Computed values

DFT-PBEsol run on pyrochlore Sc2Mn2O7, Bi_{Mn} center, 1 in 8 finished: net spin magnetisation per cell = 20 μB, maximum site-projected spin moment = 2.597 μB
SOGGA11 run on As5 Ga2 In6 Sb3 (space group #8), V_{Sb} (q = 0) center (site 1 of 3), 32-atom cell (remark: doubtful) finished: net spin magnetisation per cell = 0.018 μB, maximum site-projected spin moment = 0.003 μB